crystal & system & theory & remark & result \\
\hline
wurtzite Al$_{0.67}$Sc$_{0.33}$N(0001) film sandwiched between Ti-terminated TiN(111) electrodes under short-circuit conditions & 8 cation planes thick, ordered alloy with zigzag chains of the rarer cation, rock-salt TiN strained to fit the film, single domain, with 1/3 N added for each outermost cation at its top interface, polarized toward the top interface & r2SCAN+rVV10 & not checked against measurements; the electrode is strained by up to 5.6% & zero-field out-of-plane polarisation of the structure at the film centre, referenced to the layered hexagonal structure 111.3 μC cm⁻²; D at the film center 114.2 μC cm⁻²; out-of-plane strain ε$_{33}$ at the film's midplane (reference: bulk at the same in-plane lattice) 0.8 % \\
short-circuited TiN(111)/Pca2_1-ZrO$_2$(001)/TiN(111) heterostructure with each electrode terminated by its Ti plane & 4 cation planes thick, rock-salt TiN strained to fit the film, abrupt single-domain model, polarization counted from cubic fluorite, polarity named as it started & r2SCAN+rVV10 & not checked against measurements; rough, as the film has no bulk-like middle; the film distorted out of its phase & polarization along the film normal for the mid-film structure at zero electric field, with respect to cubic fluorite 25.6 μC cm⁻²; out-of-plane strain ε$_{33}$ at the film's midplane (reference: bulk at the same in-plane lattice) 0.9 % \\
w-AlN(0001) capacitor (V(110) electrodes, shorted, V = 0) & 8 cation planes thick, bcc V strained to fit the film, abrupt single-domain model & r2SCAN+rVV10 & not checked against measurements & zero-field out-of-plane polarisation of the structure at the film centre, referenced to the layered hexagonal structure 138.3 μC cm⁻²; D at the film center 141.0 μC cm⁻²; out-of-plane strain ε$_{33}$ at the film's midplane (reference: bulk at the same in-plane lattice) 0.3 %; mean out-of-plane polar cation–anion displacement δ$_z$ in the bulk crystal 0.59 angstrom \\
Mo/o-ZrO$_2$/Mo stack in short circuit ((001)-oriented Pca2_1 film, (110)-oriented metal) & 6 cation planes thick, bcc Mo strained to fit the film, abrupt single-domain model, polarization counted from cubic fluorite & r2SCAN+rVV10 & not checked against measurements; the film is so thin that its interfaces distort its middle & polarization along the film normal for the mid-film structure at zero electric field, with respect to cubic fluorite 52.6 μC cm⁻²; D at the film center 52.2 μC cm⁻²; out-of-plane strain ε$_{33}$ at the film's midplane (reference: bulk at the same in-plane lattice) -0.2 % \\
a shorted capacitor of tetragonal (P4mm) PbTiO3 (001) between Ir-ended IrAl(001) electrodes & 16 cation planes thick, ending in TiO2 below and PbO above, CsCl-type IrAl strained to fit the film, abrupt single-domain model, polarized toward the top interface & r2SCAN+rVV10 & not checked against measurements; the electrode is strained by up to 8.3% & zero-field polarization along the film normal for the mid-film geometry 91.9 μC cm⁻²; D at the film center 91.8 μC cm⁻²; out-of-plane strain ε$_{33}$ at the film's midplane (reference: bulk at the same in-plane lattice) 0.0 % \\
Ti/o-HfO$_2$/Ti stack in short circuit ((001)-oriented Pca2_1 film, (0001)-oriented metal) & 8 cation planes thick, hcp Ti strained to fit the film, abrupt single-domain model, polarization counted from cubic fluorite & r2SCAN+rVV10 & not checked against measurements & polarization along the film normal for the mid-film structure at zero electric field, with respect to cubic fluorite 52.0 μC cm⁻²; D at the film center 51.1 μC cm⁻²; out-of-plane strain ε$_{33}$ at the film's midplane (reference: bulk at the same in-plane lattice) 0.1 %; mean out-of-plane polar cation–anion displacement δ$_z$ in the bulk crystal 0.29 angstrom \\
a shorted capacitor of polar (Pca21) HfO2 (001) between B-ended TiB2(0001) electrodes & 8 cation planes thick, AlB2-type TiB2 strained to fit the film, abrupt single-domain model, polarization counted from cubic fluorite & r2SCAN+rVV10 & not checked against measurements & polarization along the film normal for the mid-film structure at zero electric field, with respect to cubic fluorite 63.4 μC cm⁻²; D at the film center 64.7 μC cm⁻²; out-of-plane strain ε$_{33}$ at the film's midplane (reference: bulk at the same in-plane lattice) -0.6 %; mean out-of-plane polar cation–anion displacement δ$_z$ in the bulk crystal 0.29 angstrom \\
wurtzite Al$_{0.67}$Sc$_{0.33}$N(0001) film sandwiched between Zr-terminated ZrN(111) electrodes under short-circuit conditions & 8 cation planes thick, ordered alloy with zigzag chains of the rarer cation, rock-salt ZrN strained to fit the film, abrupt single-domain model & r2SCAN+rVV10 & not checked against measurements & zero-field out-of-plane polarisation of the structure at the film centre, referenced to the layered hexagonal structure 104.0 μC cm⁻²; D at the film center 102.7 μC cm⁻²; out-of-plane strain ε$_{33}$ at the film's midplane (reference: bulk at the same in-plane lattice) -0.2 %; mean out-of-plane polar cation–anion displacement δ$_z$ in the bulk crystal 0.50 angstrom \\